HSE06 run on Al5Ga2Sb7 (R3m, #160) finished: calculated bandgap energy = 1.31 eV
HSEsol run on InPd3Sr2 (R-3m, #166), on the lattice of Ca2Pd3In finished: minimum optical phonon frequency ω_min at the Γ point (imaginary modes negative) = 77.34 cm⁻¹
r²SCAN run on Cu3CsSe2 (P-3m1, #164) finished: average volume per atom = 29.7 A^3/atom
SevenNet-l3i5 (machine-learned potential) run on La3AsO6 (R-3, #148) finished: bulk modulus K = 105 GPa
r²SCAN run on VLi3Se4 (P-43m, #215) finished: conduction-band effective mass = 2.12 m_e
SG4 run on ReB3 (R-3m) finished: electronic DOS in a window of about ±0.2 eV centered on the Fermi energy = 0.329 states/eV per atom
LDA (VWN) run on Ti2W2Ta (I4/mmm, #139) finished: electronic DOS in a window of about ±0.2 eV centered on the Fermi energy = 1.321 states/eV per atom
r²SCAN+D3(BJ)-ATM run on Al2In2N3P (Cm, #8), +1% uniaxial strain along [001] (remark: doubtful: the gap is so narrow that the bands may be crossed or inverted) finished: calculated smallest valence-to-conduction band gap at the same k-point = 0.045 eV